First-principles data

| Compound | System | Functional | Remark | Thermodynamically stable charge state across the entire band gap of Si [e] |
|---|---|---|---|---|
| N vacancy with added OH near the Si$_{3}$N$_{4}$/Si(001) interface | 0.1 Å on the silicon side of interface no. 1 | HSE06 hybrid DFT | one site in one model; shallow levels aren't counted; the passivant doesn't stay bonded at the defect | 0.00 |
| O vacancy with added H and OH near the interface of SiO2 on Si(001) (model 3) | a-SiO$_{2}$ side of interface 1, d = 5.6 Å | HSE06 hybrid DFT | one site in one model; shallow levels aren't counted; a lower structure may be missing | 0.00 |
| As substituting for the Si atom at a dangling-bond site (three Si back bonds) near the HfO$_{2}$/Si(001) interface | 0.6 Å deep in Si, interface 1, top HfO$_{2}$/Si(001) interface | r2SCAN meta-GGA | one site in one model; shallow levels aren't counted | 0.00 |
| interstitial O near the interfaces of Hf$_{0.5}$Zr$_{0.5}$O$_{2}$ on an interfacial SiO$_{2}$ layer on Si(001) | 0.7 Å into the amorphous SiO2 from interface 2, the first interface of SiO2 with Hf0.5Zr0.5O2, bonded to 1 Hf + 2 Zr at charge 0, bonded to 1 Hf + 2 Si at charge -2 | HISS | one site in one model; shallow levels aren't counted; its depth differs with its charge | -2 |
| oxygen vacancy near the Si$_{4}$O$_{5}$N$_{2}$/Si(001) interface | a-Si$_{4}$O$_{5}$N$_{2}$ side of interface 1, d = 0.6 Å | TASK | one site in one model; shallow levels aren't counted | 0.00 |
| HfO$_{2}$/SiO$_{2}$/Si(110) | Si dangling bond (backed by three Si, a centre of the Pb family) with added F near the interface, depth 0.6 Å in the Si, lower (110) face against SiO$_{2}$, interface 4 | HISS | one site in one model; shallow levels aren't counted; a lower structure may be missing | 0.00 |